Calculated properties

Compound & Space group & Functional & Result \\
\hline
Y4InAlO & Cmcm & r²SCAN & bulk modulus B 70 GPa \\
Sc3CoAl5 & Amm2 & r²SCAN & bare intraband plasma frequency ħω_p 2.56 eV; minimum unscreened plasma energy over polarizations 2.09 eV; position of the lowest plasmon resonance 15.10 eV; fraction of incident sunlight absorbed by an opaque specimen 45 %; visible light transmittance of a 10 nm film 22 %; energy width ΔE of the hyperbolic window 0.00 eV \\
Na2CuSb2 & C2/m & r2SCAN+rVV10 & distance between the nearest copper and antimony atoms 2.60 angstrom; distance between the nearest sodium and antimony atoms 3.13 angstrom \\
RbTlPuF6 & P-31c & r²SCAN & plutonium site moment 3.51 Bohr magnetons \\
NaBrO2·3H2O & P-1 & r2SCAN+rVV10 & rigidity modulus 9.6 GPa; elastic modulus 25.0 GPa; ν 0.31; volumetric mass density 2.38 g/cm3; B 20.2 GPa; universal anisotropy 0.88 \\
BaMo2O5(SeO3)2 & Cmc21 & r²SCAN & mean Bader atomic volume of barium 25.3 Å³; mean Bader atomic volume of molybdenum 9.0 Å³; mean Bader atomic volume of selenium 16.3 Å³; mean Bader atomic volume of oxygen 15.6 Å³ \\
La$_{3}$RhGe & Pnma, orthorhombic & r²SCAN & μ$_{0M}$ 0.063 T; spin polarization at the Fermi level 19 % \\
Pd$_{4}$Pt$_{5}$Al$_{4}$ & I4/m, tetragonal & r²SCAN & energy width ΔE of the hyperbolic window 0.00 eV; average interband ε₂ between 800 and 2500 nm 45 \\
Fr$_{2}$Ga$_{2}$As$_{2}$Se & C2/m, monoclinic & r2SCAN+rVV10 & mean atomic volume 32 Å³/atom \\
BaSr$_{8}$In$_{2}$ & C2/m, monoclinic & r²SCAN & bulk modulus B 14 GPa \\
Rb$_{2}$SnAsH & P2$_{1}$/m, monoclinic & r2SCAN+rVV10 & barycentre of the filled part of the As 4s band referenced to the valence band edge E$_{v}$ -9.94 eV; As 4p electron count per atom (filled states) 4.1; barycentre of the filled part of the As 4p band referenced to the valence band edge E$_{v}$ -1.72 eV; H 1s electron count per atom (filled states) 1.2; barycentre of the filled part of the H 1s band referenced to the valence band edge E$_{v}$ -4.58 eV \\
V$_{5}$Cr$_{4}$Ni & P4/mmm, tetragonal & r²SCAN & bare intraband plasma frequency ħω_p 4.28 eV; minimum unscreened plasma energy over polarizations 3.47 eV; position of the lowest plasmon resonance 12.36 eV; fraction of incident sunlight absorbed by an opaque specimen 42 %; visible light transmittance of a 10 nm film 15 %; energy width ΔE of the hyperbolic window 0.00 eV \\
Ca2Zn3InAl4 & P-4m2 & r²SCAN & bare intraband plasma frequency ħω_p 5.01 eV; minimum unscreened plasma energy over polarizations 3.27 eV; position of the lowest plasmon resonance 12.75 eV; fraction of incident sunlight absorbed by an opaque specimen 40 %; visible light transmittance of a 10 nm film 17 %; energy width ΔE of the hyperbolic window 0.00 eV \\
La2Mg & I4/mmm & r²SCAN & lanthanum site moment 0.21 Bohr magnetons; magnesium site moment -0.07 Bohr magnetons \\
Hf$_{2}$MnB$_{2}$ & P4/mbm, tetragonal & r²SCAN & L* value 76; a* (CIELAB colour) -1; b* -4; C* 4 \\
Zn3InGa3 & P63/mmc & r²SCAN & energy width ΔE of the hyperbolic window 0.00 eV; average interband ε₂ between 800 and 2500 nm 95 \\